## a-Hf2Si2N2O5, Y substitutional on Hf, site-averaged
DFT-r2SCAN results
remark: the same calculation in HSE06 failed its lab check in oxides; a learned potential made the glass
(0/−1) thermodynamic transition level above the valence band edge: 0.27 eV

## a-Si–Al–O–N (25.7 at.% Si, 11 at.% Al, 53.8 at.% O and 9.5 at.% N)
r²SCAN+rVV10 results
remark: a learned potential made the glass
mass per unit volume: 2.61 g cm⁻³

## a-Zr–La–O–N (20.2 at.% Zr, 17.2 at.% La, 55.8 at.% O and 6.9 at.% N)
r²SCAN+rVV10 results
remark: a learned potential made the glass
mass per unit volume: 5.87 g cm⁻³

## a-GeAsSe (atomic ratio Ge:As:Se = 26:38:36)
r²SCAN+rVV10 results
remark: a learned potential made the glass; its conductivities tend to be high
κ_min (Cahill-Pohl, 300 K): 0.33 W/m-K
high-temperature k_min from the Cahill model: 0.34 W/m-K
longitudinal sound velocity: 2.63 km/s
transverse elastic wave velocity: 1.45 km/s